DFT results

At the r2SCAN meta-GGA level, an O atom (bonded to 1 In and 2 Ga; 3.71 Å from the defect) at interstitial H (charge -1; as a hydroxyl; nearest metals Ga at 2.5 Å, Zn at 2.7 Å, In at 2.7 Å, Ga at 3.0 Å and In at 3.0 Å) in amorphous In-Ga-Zn oxide (In:Ga:Zn = 1:4:1) (remark: such values missed their lab check; a learned potential made the glass; it may ionize in a larger cell; metals trap two of the electrons, and in HSE06 such forms are almost never as stable as charge +1; includes a lasting rearrangement of the glass) shows a ¹⁷O C_Q of 5.26 MHz and a quadrupolar asymmetry parameter η$_Q$ of 0.75.

According to HSE06 on r2SCAN geometries, an O atom (bonded to 2 In and 1 Ga; 3.14 Å from the defect) at an O vacancy (charge 0; the missing O was bonded to 3 In; nearest metals In at 1.7 Å, In at 1.9 Å, In at 2.0 Å, In at 3.6 Å and Zn at 3.7 Å) in In-Ga-Zn oxide (amorphous, 3:1:1 metal atomic ratio) (remark: such values missed their lab check; a learned potential made the glass) has a ¹⁷O C_Q of 4.88 MHz.

According to r2SCAN meta-GGA, an O atom (bonded to 1 Ga and 3 Zn at 1.85 to 2.15 Å) in In-Ga-Zn oxide (amorphous, 1:1:2 metal atomic ratio) (defect-free, quenched sample 8) (remark: such values missed their lab check; a learned potential made the glass) has a ¹⁷O C_Q of 2.67 MHz and a quadrupolar asymmetry parameter η$_Q$ of 0.59.

According to HSE06 on r2SCAN geometries, an O atom (bonded to 3 Ga at 1.81 to 2.01 Å) in In-Ga-Zn oxide (amorphous, 1:2:1 metal atomic ratio) (defect-free, quenched sample 5) (remark: such values missed their lab check; a learned potential made the glass) has a ¹⁷O C_Q of 5.47 MHz.